Cu2O(100) with 5.6 bridging OH per nm² (a model of copper's native oxide), reaction C4H9S* + H2 → BuSH + H* at a full inhibitor layer of butanethiol (bound by BuSH + OH* → C4H9S* + H2O; 5.6 per nm²), 1.43 nm² cell, gas at 10 Pa | transition-state theory on ωB97M-V//r²SCAN+rVV10 (remark: r2SCAN+rVV10 missed its lab check on layers' densities and losses; a higher saddle may lie on the way) | log10(r_net / s⁻¹) per site at 150 °C, competing reactions neglected: -21.9 | log10(r_net / s⁻¹) per site at 250 °C, competing reactions neglected: -17.1 | log10(r_net / s⁻¹) per site at 350 °C, competing reactions neglected: -13.8 | log10(r_net / s⁻¹) per site at 450 °C, competing reactions neglected: -11.5
a-SiO2 slab with 4.1 surface OH per nm², reaction O-H* + Ru(dmpd)2 → O-Ru(dmpd)* + Hdmpd (Ru(dmpd)2 = bis(2,4-dimethylpentadienyl)ruthenium) at a full inhibitor layer of acetic acid (bound by AcOH + OH* → C2H3O2* + H2O; 3.4 per nm²), less one molecule per cell,, supercell area 1.45 nm², p_gas = 10 Pa | transition-state theory on rev-vdW-DF2//r²SCAN+rVV10 (remark: not checked against measurements; a lower path may exist; a spectator ligand has slipped on or left its metal; an unconfirmed saddle; one patch of a glass that a learned potential made; the separated products may be too high; the slab has a lower form; with estimated vibrations) | log10(r_net / s⁻¹) per site at 150 °C, competing reactions neglected: -18.8 | log10(r_net / s⁻¹) per site at 250 °C, competing reactions neglected: -15.5 | log10(r_net / s⁻¹) per site at 350 °C, competing reactions neglected: -13.3
bare tungsten(110), reaction [C8H19O3P]* + Mo(CO)6 → [C8H19O3P]Mo(CO)5* + CO at a full inhibitor layer of octylphosphonic acid (bound by OctPO3H2 → PC8H18O3* + ½ H2; 5.4 per nm²), supercell area 1.48 nm², p_gas = 10 Pa | transition-state theory on rev-vdW-DF2//r²SCAN+rVV10 (remark: not checked against measurements; from a constrained structure, not a true saddle; the final products' energy is unknown; with estimated vibrations) | log10(r_net / s⁻¹) per site at 150 °C, competing reactions neglected: -83.9 | log10(r_net / s⁻¹) per site at 250 °C, competing reactions neglected: -68.3 | log10(r_net / s⁻¹) per site at 350 °C, competing reactions neglected: -57.7
a-HfO2 slab with 6.7 surface OH per nm², reaction C6H12BO3* + H* → C6H13BO3 at a full inhibitor layer of pinacolborane (bound by HBpin + H* → BC6H12O2* + H2; 3.3 per nm²), supercell area of 1.19 nm² | transition-state theory on rev-vdW-DF2//r²SCAN+rVV10 (remark: r2SCAN+rVV10 missed its lab check on layers' densities and losses; one patch of a glass that a learned potential made; the loss may only thin the layer) | log10(r_net / s⁻¹) per site at 150 °C, competing reactions neglected: -4.3 | log10(r_net / s⁻¹) per site at 250 °C, competing reactions neglected: 0.0 | log10(r_net / s⁻¹) per site at 350 °C, competing reactions neglected: 2.9 | log10(r_net / s⁻¹) per site at 450 °C, competing reactions neglected: 4.8